Calculations on the reaction MoHOCl2* → MoOCl2* + H* on Mo(110) with harmonic transition-state theory on rev-vdW-DF2 (remark: this method missed its lab check on barriers; only an estimate, as no saddle converged) yield a log₁₀(k_−1/s⁻¹), reverse step, per site with θ = 1 for each reacting adsorbate, T = 300 °C of 11.2.